Task: estimate the r2SCAN+rVV10 result for antipolar orthorhombic (Pbca) HfO2 with N on 3.12% of the anion sites and compensating vacancies on 1.56% of the O sites (clamped to the polar phase's (111) plane at -2% biaxial strain, in its own lowest orientation, Hf32O61N2 cell).
Answer: crystal volume per cation-sublattice site 32.33 Å³ and σ∥ (mean in-plane stress, tensile positive) -8.3 GPa

Q: What does DFT-r2SCAN give for monoclinic P21/c HfO₂ co-doped with Sr (3.12%) and Mo (3.12%) on the cation sublattice (zero stress, one Hf₃₀SrMoO₆₄ special quasirandom structure (SQS)) (remark: not checked against measurements)?
A: The shortest edge length of the pseudo-cubic unit cell is 5.127 Å, the pseudocubic lattice parameter bpc, with apc ≤ bpc ≤ cpc is 5.196 Å and the max(apc, bpc, cpc) is 5.298 Å.

Task: estimate the RPBE on r2SCAN+rVV10 geometries result for the Ru(0001)/w-Al₀.₆₇Sc₀.₃₃N(0001)/Ru(0001) junction in short circuit (8 cation planes thick, ordered alloy with zigzag chains of the rarer cation, hcp Ru strained to fit the film, abrupt single-domain model, with 1/3 N removed for each outermost cation at its top interface, polarized away from the top interface) (remark: not checked against measurements; includes any change in the interface's reconstruction).
Answer: energy change from the stoichiometric interface (relative to N2 at 0 K, uncorrected) 1.31 eV per N removed

Q: What does DFT-r2SCAN give for solute Mo atoms in hexagonal vanadium(III) nitride [P6̄m2, no. 187] (element-rich limits at μi = μi(pure element) or where a vacancy formation energy reaches zero, other compounds neglected) (remark: this method missed its lab check)?
A: The equilibrium activation energy Q for diffusion via V vacancies in the V-rich limit, measured from its lowest-energy site is 7.43 eV and the activation energy for V-vacancy-mediated diffusion at equilibrium under N-rich conditions, referenced to the most stable site is 4.72 eV.

Task: estimate the rev-vdW-DF2 result for an ordered monolayer of the amine C6H7N (R-NH2 → RNH2*, R = phenyl) on bare Ir(111) (3.93 molecules per nm², 2 per cell) (remark: not checked against measurements).
Answer: Φ_bare 5.79 eV

Q: What does DFT-r2SCAN give for P substituting for Mo at the coincidence interface of tetragonal MoSi2(110) with TiN(001) (one solute atom per 1.06 nm², matched at 6:12 surface cells, rotated by 1.7°, TiN strained by 2.7% and -3.8%) (remark: not checked against measurements; an idealized interface, with no sites tried inside the TiN; the solute relaxes over 1 Å off that site)?
A: The segregation energy at the most stable site, relative to a substitutional site in bulk MoSi₂ (negative = favorable segregation) is -4.01 eV.

Task: estimate the rev-vdW-DF2 result for gaseous Ti(C10H24N2P)2(NMe2)2 (C10H24N2P has SMILES CN(C)P(=[N-])(C(C)(C)C)C(C)(C)C) (derived from the crystal (space group P21/c, 4 formula units per primitive cell)).
Answer: total dipole moment 3.15 D and mean Ti-N bond length 1.908 Å

Task: estimate the DD-r2SCAN result for Si on Zr's site next to Ta on Zr's site in monoclinic ZrO2 [P21/c] (in its lowest form at each charge) (remark: not checked against measurements).
Answer: lowest eigenvalue of the elastic dipole tensor in charge state -1, with the Fermi level at the VBM (positive for lattice expansion) -7.3 eV, intermediate principal value of the elastic dipole tensor (positive = expansive) for charge state -1, Fermi level at the VBM 5.5 eV and largest principal value of the elastic dipole tensor in charge state -1 with the Fermi level at the VBM (positive for lattice expansion) 9.4 eV

Q: What does DFT-r2SCAN give for the Ga–vacancy complex (GaAl–VO) in corundum (aluminum(III) oxide) (net magnetization 0 μB (q = +2), 1 μB (q = +1), metastable geometry for q = +2) (remark: one charge is never the lowest (negative U); such values missed their lab check)?
A: The relaxation energy in charge state +2, from the equilibrium geometry of charge state +1 is 1.52 eV, the mean number of phonons emitted (Huang–Rhys factor) on relaxing in charge state +2 from the charge +1 geometry is 35, the ħΩ (charge +2, +2/+1 configuration coordinate) is 36 meV, the relaxation energy in charge state +1, from the equilibrium geometry of charge state +2 is 1.54 eV, the mean number of phonons emitted (Huang–Rhys factor) on relaxing in charge state +1 from the charge +2 geometry is 36 and the ħΩ (charge +1, +2/+1 configuration coordinate) is 35 meV.

Q: What does RPBE on r2SCAN geometries give for Bi diffusion via vacancies in cubic tantalum(IV) carbide [Fm3̄m, no. 225] (at a C lattice site with a paired C vacancy, rich limits bounded by the pure elements or by spontaneously forming vacancies, no competing compounds included) (remark: the same calculation in r2SCAN missed its lab check; may not be converged with the cell's size; diffusion in real samples may be far faster)?
A: The Ta-rich activation energy for diffusion via equilibrium vacancies is 3.22 eV and the C-rich activation energy for diffusion via equilibrium vacancies is 3.64 eV.

Q: What does DFT-HSE06 give for Sn at the Al position (SnAl) in monoclinic ordered Sc₀.₁₂₅Al₀.₈₇₅N [Cm, no. 8] (ordered compound, not a random alloy, Wyckoff site 2a, 4 × N at d_avg = 1.91 Å) (remark: a charge may not be stable; the host's gap may be too narrow; this method missed its lab check)?
A: The trap depth Ec − Et (-1/-2) is 0.15 eV.

Q: What does r2SCAN ΔSCF on r2SCAN+rVV10 geometries give for an O atom (bonded to H and O; donating an H bond to N) of intact adsorbed H2O2 on bare (0001)-oriented β-Si₃N₄ surface (surface coverage 0.67 nm⁻²) (remark: not checked against measurements; the surface is metastable, as it has a lower form; at best metastable, as a reacted form is lower)?
A: The initial-state contribution to the O 1s XPS shift relative to O bonded to H and O in the isolated H₂O₂ molecule is 0.89 eV.

Q: What does DFT-r2SCAN give for a Ga atom (bonded to 4 O; 3.85 Å from the defect) (the higher in shift of 2 such) at an O vacancy holding two H (charge +2; as one H on metal and a hydroxyl; the missing O was bonded to 2 Ga and 1 Zn; nearest metals Zn at 1.7 Å, Ga at 1.8 Å, Ga at 3.0 Å, Ga at 3.1 Å and Ga at 3.6 Å) in amorphous GaZnO_x (Ga/Zn = 1/1) (remark: not checked against measurements; a learned potential made the glass; includes a lasting rearrangement of the glass; without the cell's charged background, about 0.2 eV higher per unit of positive charge; with the core hole its sign may differ)?
A: The Ga 1s binding energy shift without final-state effects, relative to the Ga average in the defect-free film is -0.24 eV and the initial-state contribution to the Ga 1s binding energy shift, referenced to the same atom with no defect present is 0.03 eV.

Task: estimate the DFT-r2SCAN result for mode I cleavage on (001) in tetragonal silicon(IV) oxide [P4₁2₁2, no. 92] (α-cristobalite structure, cut between atomic planes 0.79 Å apart, with O outermost on both sides) (remark: not checked against measurements; may depend on the slab's thickness; the slab may have begun to change phase, so it may depend on the thickness).
Answer: relaxed cleavage energy (sum over both faces, 1×1 cell) 4.41 J/m^2

Task: estimate the HSE06 on r2SCAN geometries result for an O atom (bonded to 3 In and 1 Zn at 1.96 to 2.36 Å) in amorphous In-Ga-Zn-O (In:Ga:Zn = 3:1:1) (quenched structure 5, no defects) (remark: such values missed their lab check; a learned potential made the glass).
Answer: ¹⁷O quadrupolar coupling constant C_Q -2.36 MHz

Q: What does DFT-HSE06 give for the Y–vacancy complex (YCa–VF) in cubic calcium difluoride [Fm3̄m, no. 225] (ground-state configuration in each charge state) (remark: not checked against measurements)?
A: The trap level Et − Ev (+1/0) is 7.64 eV, the pressure coefficient of the (+1/0) transition level relative to the valence band maximum is 17 meV/GPa and the pressure coefficient of the (+1/0) transition level relative to the conduction band, as depth below the CBM is 59 meV/GPa.

Q: What does RPBE//r2SCAN+rVV10 give for the reaction SiH2Cl2 → SiH2Cl* + Cl* (dissociative adsorption) on bare Cu(110) facet (periodic surface cell, 1.08 nm²) (remark: r2SCAN+rVV10 missed its lab check on barriers; a lower path may exist; other bonds change too)?
A: The backward reaction barrier is 1.00 eV.

Task: estimate the DFT-r2SCAN result for an O atom (bonded to 1 In, 1 Ga and 1 Zn; 3.24 Å from the defect) at an O vacancy (charge 0; the missing O was bonded to 1 Ga and 3 Zn; nearest metals Ga at 1.6 Å, Zn at 1.7 Å, Zn at 1.9 Å, Zn at 2.4 Å and Zn at 3.4 Å) in amorphous In-Ga-Zn-O (In:Ga:Zn = 2:1:3) (remark: not checked against measurements; a learned potential made the glass; with the core hole its sign may differ).
Answer: O 1s binding energy shift without final-state effects, relative to the O average in the defect-free film 0.01 eV and initial-state contribution to the O 1s binding energy shift, referenced to the same atom with no defect present -0.09 eV

Task: estimate the DD-PBE0 on r2SCAN geometries result for an excess Zn atom in non-crystalline Ga₂O₃ (in charge state +2, mean value across supercells) (remark: not checked against measurements; a learned potential made the glass).
Answer: energy barrier to migrate 10 Å from the most stable site 2.84 eV

Task: estimate the r2SCAN+rVV10 result for the band of the In-C stretch of CH3 bonded to In (one mode per cell) at the reacting site after the step InMe3 → InMe2* + Me* on Mo(110) with no preadsorbed species (supercell cross-section 1.1 nm²) (remark: such values missed their lab check in r2SCAN+rVV10; the product may have lower forms).
Answer: vibrational frequency in the harmonic approximation 492 cm-1 and harmonic freq. (deuterated, H → D) 453 cm-1

Q: What does DFT-r2SCAN give for the Be–F complex (Be_{Ga}–Fᵢ) in hexagonal gallium mononitride (charge state 0) (remark: such values missed their lab check, which had only other elements)?
A: The initial-state Ga 2p core-level binding energy shift relative to the pristine crystal for an atom 2.9 Å from the defect center is -0.04 eV, the Ga 2p binding-energy shift from the defect-free crystal in the initial-state approximation (average of 2 atoms 3.1 Å from the defect center) is 0.26 eV, the initial-state Ga 2p core-level binding energy shift relative to the pristine crystal for an atom 3.2 Å from the defect center is 0.24 eV, the initial-state Ga 2p core-level binding energy shift relative to the pristine crystal for an atom 3.3 Å from the defect center is -0.12 eV, the initial-state Ga 2p core-level binding energy shift relative to the pristine crystal for an atom 3.4 Å from the defect center is -0.23 eV and the Ga 2p binding-energy shift from the defect-free crystal in the initial-state approximation (average of 2 atoms 3.5 Å from the defect center) is -0.12 eV.

Q: What does PBE0-D3(BJ) on r2SCAN+rVV10 geometries give for one Ne atom in glassy InGaZnO₄ (energetically preferred site in one glass model, centered 2.09 Å from the nearest atom of the unperturbed network, closest approach Ne–O at 2.42 Å) (remark: not checked against measurements; a learned potential made the glass)?
A: The E_sol (vs. free gas, < 0 if bound) is 0.66 eV.

Q: What does r2SCAN on r2SCAN+rVV10 geometries give for a free-standing (100) film of 6 cation layers cut from polar orthorhombic (Pca21) HfO2 (polar axis c, 1×2 cell, bare, doped with 1 Zr for Hf per 51 Å² cell, dopants in the outermost cation layer) (remark: the same calculation in r2SCAN+rVV10 missed its lab check)?
A: The segregation energy from the film's middle (negative if favorable) is -0.139 eV per Zr.

Task: estimate the HSE06+rVV10 on r2SCAN+rVV10 geometries result for an In adatom on monolayer 1H-MoS₂ (free-standing, one S vacancy in the upper face) under 2% biaxial tension (remark: the same calculation in r2SCAN+rVV10 missed its lab check; the top is a crossing of two electronic states).
Answer: transition-state energy for penetration relative to the free atom 2.31 eV and energy at the through-sheet saddle point with respect to an adatom on the defect-free sheet 4.16 eV